formula, space group, case, theory, remark, result
PdCuSn4, P4/mmm, -0.75% uniaxial strain along [001], r2SCAN, -, volume per atom 22 Å^3/atom
NbMo3Co3, "P-6m2, no. 187", under uniaxial strain of -2.25% in the [11-20] direction, PBEsol, -, volume per atom 13 Å^3/atom
Hf3NbCN2, "Imm2, no. 44", "uniaxially strained by +1% along [001], zero transverse strain", PBEsol, -, density of states within about 0.2 eV of the Fermi energy 0.428 states/eV per atom; energy relative to the unstrained structure 1.674 meV atom⁻¹; uniaxial tensile stress (negative in compression) 4.412 GPa
RnF3, "P2_1/c, no. 14", -, rVV10, -, electron effective mass m* 1.32 m₀
Si5Ge3C2, "Cm, no. 8", at 12 GPa, r2SCAN, -, longest Si bond length in the first coordination shell 2.291 Å; volumetric change -8.563 %
Ba2AgSbO6, "I4/m, no. 87", under uniaxial strain of -1.2% in the [001] direction, PBEsol, doubtful: two programs disagree under PBEsol, orientationally averaged effective hole mass (harmonic average) 2.248 m₀
MnNbSe3, "P2_1/m, no. 11", -, rVV10, -, E_f -0.6 eV atom⁻¹
BaCu2Bi4, "Cmmm, no. 65", +1.6% equibiaxial strain in (010), r²SCAN+D3(BJ), -, density of states within about 0.2 eV of the Fermi energy 0.472 states/eV per atom; energy relative to the unstrained structure 3.623 meV atom⁻¹; mean in-plane stress σ_∥ (positive = tensile) 1.345 GPa